CsGaS$_{2}$-mC16, (001) face, 8.3 Å thick
functional: PBE
average nearest-neighbor distance: 2.580 Å
film thickness measured between the outermost atomic centers: 7.340 Å
min. internuclear distance: 2.141 Å

Fe, (110) film, about 8 Å thick, with Co for the outermost Fe
functional: PBE
average nearest-neighbor distance: 2.400 Å
vertical distance between the top and bottom atoms: 5.939 Å
distance from a substituted site to the nearest host atom in the film: 2.400 Å

InZrCN (space group #123), (110) face, 9.3 Å thick
functional: PBE
average nearest-neighbor distance: 2.215 Å
film thickness measured between the outermost atomic centers: 7.240 Å
min. internuclear distance: 2.079 Å

CoSe (cobalt monoselenide) (space group #194), (10$\bar{1}$0) face, 12.3 Å thick
functional: PBEsol
average nearest-neighbor distance: 2.362 Å
film thickness measured between the outermost atomic centers: 11.09 Å
min. internuclear distance: 2.311 Å